Calculated properties

## hexagonal ordered In₀.₂₅Al₀.₇₅Te in No. 186
r²SCAN+D3(BJ) results
heat of formation: -0.43 eV atom⁻¹

## tetragonal Y₂Sc₂O in No. 123
BEEF-vdW results
B_0: 68 GPa

## orthorhombic Cs₂Li₄AsSb in No. 25
DFT-PBEsol results
lowest zone-center optical phonon frequency (negative if imaginary): 31.06 cm-1

## SnGe13 in I-4m2
DFT-r2SCAN results
remark: without LO-TO splitting
highest-frequency Γ mode without LO–TO splitting: 289 cm-1